Task: estimate the PET-MAD-S 1.6 (machine-learned potential) result for Au3PS3 [R3c].
Answer: bulk elastic modulus 31 GPa